| Formula | System | Method | Remark | Result |
|---|---|---|---|---|
| gallium dangling bond back-bonded to three nitrogen atoms near the interface of SiO2 on polar GaN faces | 0.7 Å into the GaN from interface 1, the Ga face, (0001), of GaN against SiO2, total charge 0, reaction: among the atoms of Ga-H + HF, a step that breaks Ga-H and F-H and forms Ga-F, Ga-H and H-H | r2SCAN | one path at one site in one model; an end point may not be fully relaxed; the path dips below its start; the path dips below its end; not checked against measurements | ΔE_rxn 0.08 eV |
| amorphous InGaZnO_x (In/Ga/Zn molar ratio 1/2/1) | O atom (bonded to 3 In and 1 Ga; 3.51 Å from the defect) at an O vacancy with one H 3.5 Å away (charge -1; as H on metal; the missing O was bonded to 1 In and 2 Ga; the metals nearest to the vacant site are In at 1.5 Å, Ga at 1.7 Å, In at 2.6 Å, Ga at 2.9 Å and Ga at 3.2 Å) | HSE06 on r2SCAN geometries | such values missed their lab check; a learned potential made the glass; metals trap two of the electrons, and in HSE06 such forms are almost never as stable as charge +1 | NQCC C_Q for ¹⁷O -2.94 MHz |